DFT results

compound & symmetry & system & theory & remark & density of states within about 0.2 eV of the Fermi level [states/eV per atom] \\
\hline
GeInSbSe4 & I-4m2 & on the lattice of GeBiSbSe4 & DFT-PBE & doubtful & 0.256 \\